Q: What does r2SCAN+rVV10 with HSE06 band edges give for interstitial Mg in ordered MgSe$_{0.75}$S$_{0.25}$ in Pmn2$_1$ (growth conditions giving the lowest defect formation energy) (remark: further charges may be stable)?
A: The formation energy at the VBM for charge state +2 is -3.66 eV.

Task: estimate the r2SCAN+rVV10 result for a (001)-oriented surface of In$_4$CuAg$_3$Te$_8$ in P$\bar{4}$ (terminated by half a layer of Te, with AgIn, 2 Te, AgIn, 2 Te and CuIn beneath, from the bulk band edges).
Answer: VBM depth below vacuum 4.6 eV

Task: estimate the HSE06 result for As on Se's site in Be2TeSe in I-42d.
Answer: transition level ε(0/-1) measured from the VBM 0.62 eV and transition level ε(0/-1) measured down from the CBM 2.34 eV

Q: What does r2SCAN give for a random alloy of Ag$_{0.1}$Cu$_{0.9}$AlO$_2$ in R$\bar{3}$m?
A: The mean Ag–O NN distance is 2.03 Å and the mean Cu–O NN distance is 1.87 Å.